{"formula": "ordered GaTe₀.₅Se₀.₃₇₅S₀.₁₂₅", "sg": "P1, triclinic", "case": "neutral Se monovacancy (V_Se) (site 3 of 3), 32-atom cell, from the pure elements", "xc": "HSE06+D3(BJ)", "remark": "doubtful: it includes the strain energy of another functional's geometry", "formation energy E_f [eV]": 3.38}